First-principles data

| crystal | symmetry | case | functional | remark | highest optical phonon frequency at Γ [cm^-1] |
|---|---|---|---|---|---|
| ordered Sn0.5Ge0.5O2 | I-4m2 | -1% biaxial strain in the (001) plane | DFT-r2SCAN | without LO-TO splitting | 841 |
| BeS | P-3m1 | -3% biaxial strain in the (0001) plane | rVV10 | without LO-TO splitting | 636 |
| cesium lead fluoride (Cs2PbF6) | P-3m1 | at 1.5 GPa | DFT-PBEsol | without LO-TO splitting | 492 |
| Sr2TeBr2 | R-3m | +2.25% uniaxial strain along [0001], other dimensions held | rVV10 | without LO-TO splitting | 155 |
| sodium lithium calcium phosphide (Na2Li2CaP2) | R-3m | - | PET-MAD-S 1.6 (machine-learned potential) | without LO-TO splitting | 407 |
| ordered In0.4Al0.6P | Imm2 | - | DFT-r2SCAN | without LO-TO splitting | 442 |
| Ca4SSe2Te | P-4m2 | - | PET-OMAD-S (machine-learned potential) | without LO-TO splitting | 298 |
| Sc3Cu2Zn intermetallic | P4/mmm | -0.5% uniaxial strain along [110] | DFT-HSE06 | without LO-TO splitting | 235 |
| Sn2Ge7Si3 | P3m1 | - | DFT-r2SCAN | without LO-TO splitting | 450 |
| Ta2AlCo5 intermetallic | C222 | +2.4% uniaxial strain along [100] | DFT-PBEsol | without LO-TO splitting | 386 |
| scandium palladium phosphide (ScPdP) | F-43m | - | DFT (LDA) | without LO-TO splitting | 274 |
| Pb5Si2C | P3m1 | - | DFT-HSE06 | without LO-TO splitting | 879 |